DFT results

Q: What does LAK give for AlPb3 (space group Pm-3m)?
A: The volume is 31.1 Å³ per atom.